{"compound": "LiUFe4P4", "space_group": "Cmmm", "method": "SevenNet-0 (machine-learned potential)", "arithmetic mean of the Voigt and Reuss shear moduli [GPa]": 50.39, "VRH Young's modulus [GPa]": 137.3, "Γ-point frequency of the computational cell's topmost phonon branch [cm^-1]": 422.8, "UFe2P2–LiFe2P2 mixing energy (I4/mmm endmembers as reference) [meV atom⁻¹]": -15.70, "ν (Hill average)": 0.362, "longitudinal wave velocity of the polycrystalline aggregate [km/s]": 5.597}
{"compound": "Zr2Si", "space_group": "I4/mcm", "method": "WC", "electronic density of states near the Fermi level (within about 0.4 eV) [states/eV per atom]": 0.615}
{"compound": "SrRhCoAs2(100) surface", "space_group": "I-4m2, #119", "system": "film 7.8 angstroms in thickness", "method": "DFT (PBEsol)", "γ_surf [J/m²]": 1.0}
{"compound": "MoCoNi2Si5(100) surface", "space_group": "Imm2, #44", "system": "film 7.6 angstroms in thickness", "method": "r2SCAN meta-GGA", "E_vac − E_F [eV]": 4.5}
{"compound": "β-RhBi2", "method": "v2-sregTM", "electronic density of states near the Fermi level (within about 0.4 eV) [states/eV per atom]": 0.316}
{"compound": "LiLa2FeO6", "space_group": "R-3, #148", "system": "Ti-for-Li substitution, on 1 of 4 sublattice sites", "method": "r²SCAN+rVV10", "remark": "not the ground state", "net spin magnetization integrated over the cell [μB]": 15, "largest single-site spin moment (m_max) [μB]": 3.210}
{"compound": "Y4AlGa3O12", "space_group": "P-1, #2", "method": "DFT (PBEsol)", "E_form [eV atom⁻¹]": -3.0}
{"compound": "SrRhO6At(11-20) surface", "space_group": "P312, #149", "system": "film 5.4 angstroms in thickness", "method": "SCAN", "remark": "doubtful: it includes the strain energy of another functional's geometry", "γ_surf [J/m²]": 0.7}